Simulation summary

We ran CHGNet 0.3.0 (machine-learned potential) on tetragonal Sr2ZrRuO6 (I4/m, No. 87) (pressure: 1.5 GPa) and found that its volume per atom is 13 Å³/atom.